compound, symmetry, case, functional, remark, ¹⁷⁷Hf A-tensor eigenvalue of smallest magnitude [MHz], principal component of A(¹⁷⁷Hf) with the second-largest magnitude [MHz], largest-magnitude principal value of the ¹⁷⁷Hf hyperfine tensor [MHz]
monoclinic HfO2, P21/c, "Mg on Hf's site next to W on Hf's site, charge -2, spin 1, about C1 symmetry, nucleus: Hf with 7 O at 2.04 to 2.25 Å, 3.42 Å from the atom with the most spin", HSE, hardly checked against measurements for such a metal; the isotropic part lacks core polarization, 7.53, 7.97, 8.48